Calculated properties

Ti$_2$FeCoSi in C2/m, no. 12 by DFT (r2SCAN) → density 6.10 g/cm³, energy above competing phases 80 meV/atom, cohesive energy 5.19 eV/atom, states at Fermi level 0.68 per eV per atom